DFT results

Crystal; Space group; System; Functional; Remark; Result
isolated system of one neutral zirconium atom and one neutral iodine atom; -; lowest electronic state found, head-on collision, by centre-of-mass energy; scalar-relativistic Hartree-Fock; not checked against measurements; "closest-approach distance at 1000 eV 0.708 Å; closest-approach distance at 3000 eV 0.503 Å"
W2 supported on (2×1)-reconstructed Si0.5Ge0.5(100) with a single H bonded to each atom of every surface dimer; -; lowest form found, including any reaction with the surface; DFT (PBEsol); "the same calculation in r2SCAN+rVV10 missed its lab check; it reacts with the surface, and a lower structure may well be missing"; "Eb = [n E_adatom/slab − E_cluster/slab − (n − 1) E_slab]/n 1.11 eV; E_form per atom (vs. bulk metal) 2.57 eV; E_bind per atom, free-atom reference (positive = stable) 6.57 eV"
clean (0001) facet of Ru; -; full inhibitor layer of chlorotrimethylsilane (bound by SiMe3Cl → SiC3H8Cl* + ½ H2), 1.57 nm² cell, 1.9 molecules per nm²; r²SCAN+rVV10; "this method missed its lab check on layers' densities and losses; a denser layer of further products may form; a molecule has in effect broken; another form might fill its gaps"; mean ΔE_rxn per molecule -1.21 eV
the gas-phase reaction cyclo[C(CH2CH3)(SiH3)CHCHCHCH] → EtCp + SiH3; -; -; a collision-limit estimate on ωB97M(2)//PBE0-D3(BJ) with Lindemann falloff; not checked against measurements; upper bound on the rate constant as log10(k/s⁻¹), 300 °C, 100 Pa N2 -7.0
HBr on aminated m-HfO2(001) (3.8 bridging NH2 and 3.8 bridging OH per nm²); -; coverage 0.95 per nm², reacted: split into Br (on Hf) and H (on O), 1 Br-H bond opened; ωB97M-V//r²SCAN+rVV10; "not checked against measurements; the surface is metastable, as it has a lower form; other products may be lower"; E_ads for reactive adsorption from the gas phase (negative if exothermic) -1.56 eV
the reaction CCH2CHCCCH2CHC* + O* → CCHCH2CCCHCHC* + OH* on Ir(111); -; -; optB88-vdW//rev-vdW-DF2; the same calculation in rev-vdW-DF2 missed its lab check; activation barrier from reactants adsorbed at infinite separation 1.18 eV
gas-phase protolysis Ir(EtCp)(chd) + CH3OH → Ir(CH3O)(chd) + EtCpH; -; EtCpH: 1-ethylcyclopentadiene, chd: 1,3-cyclohexadiene; ωB97X-D3(BJ); -; "ΔS_rxn at 298 K and 1 bar 33.9 J/(mol K); ΔZPE of reaction -2.5 kJ mol⁻¹"
gaseous SiCl(OMe)3; -; name: chlorotrimethoxysilane; r²SCAN-D4//ωB97X-D3(BJ); "not checked against measurements; the ion is at best metastable"; "adiabatic electron affinity (AEA) -0.56 eV; vertical detachment energy of the anion 2.07 eV"
gas-phase EI fragmentation pathway Rh(SiH3)(CO) + e⁻ → [Rh(CO)]⁺ + SiH3 + 2e⁻; -; -; B2GP-PLYP-D3(BJ)//ωB97X-D3(BJ); not checked against measurements; thermochemical onset at 0 K 11.03 eV
the gas-phase dissociation Mo(O)HCl⁺ (rearranged) → MoOCl + H⁺; -; -; ωB97M-V//ωB97X-D3(BJ); not checked against measurements; dissociation energy (T = 0 K) 7.92 eV
clean TiN(100); -; ordered monolayer of the phosphonic acid C12H27O3P (R-PO(OH)2 → RPO3* + H2, R = dodecyl); BEEF-vdW on rev-vdW-DF2 geometries; "not checked against measurements; a small difference, which magnifies errors"; "differential reaction energy per molecule from 3.20 to 3.74 molecules/nm² (negative = favorable) -0.6 eV; differential reaction energy per molecule from 3.74 to 4.48 molecules/nm² (negative = favorable) -1.6 eV"
β-Si3N4; P63/m; Os on Si's site, net spin 1 μB at charge +1 and 0 μB at charge 0; HISS; such barriers missed their lab check, and real ones can be far lower; Marcus barrier for valence-band hole capture by the 0 charge state 0.42 eV
B-tantalum pentoxide; C2/c; F_O center, on the 8f site with 2 Ta neighbours at a mean 1.92 Å; r2SCAN meta-GGA; -; "unpaired-spin count for q = +1 0.0; unpaired-spin count for q = 0 1"
H-transfer step from adsorbed CH3NH2 to the Rh(111) surface, CH3NH2* → CH3NH* + H*; -; -; rev-vdW-DF2; -; "d(N–H) at the transition state for the bond being cleaved 1.65 Å; magnitude of the imaginary vibrational wavenumber at the saddle point, slab kept rigid 978 cm-1; net Bader charge on the adsorbate in the activated complex -0.11 e; zero-point energy correction to the forward activation energy -0.28 eV"
Ru at the Σ5 (310)[001] symmetric tilt grain boundary in fcc Cu; -; substituting for Cu 1.6 Å from the boundary plane, one solute atom per 0.81 nm²; r2SCAN meta-GGA; this method missed its lab check; E_seg relative to a substitutional site in bulk Cu (negative if bound) 0.02 eV
hexagonal cobalt; P6_3/mmc; free-standing (10-10) nanofilm (thickness 1.06 nm), 10 atomic layers, both faces Co-terminated and cut 0.71 Å above the next layer; RPBE on rescaled PBEsol geometries; -; "maximum atomic magnetic moment 1.83 μB; min. on-site moment μ_min (negative if antiparallel to μ_max) 1.66 μB; summed site magnetic moments Σm_i per 10-atom cell 17.12 μB"